First-principles data

rev-vdW-DF2 run on loss of one Cl from adsorbed Mo((CH3)3CN)2Cl2 to give adsorbed Mo((CH3)3CN)2Cl and an adsorbed Cl atom on Mo(110) carrying 11.4 H per nm², 1.75 nm² of surface per periodic cell (remark: this method missed its lab check on clean surfaces' barriers; the barrier may be too high, as the path starts above the reactants' lowest state; the clean surface's value is doubtful) finished: change in transition-state energy from the clean surface, with both energies relative to the gas = 1.75 eV
r2SCAN+rVV10//rev-vdW-DF2 run on H2O2* → OOH* + H* on Cp-precovered Ir(111) (1.9 Cp/nm²), 1.61 nm² of surface per periodic cell (remark: the same calculation in rev-vdW-DF2 missed its lab check on clean surfaces' barriers; the layer has a lower arrangement that the search missed; the clean surface's cell may differ in width) finished: change in transition-state energy from the clean surface, with both energies relative to the gas = -0.18 eV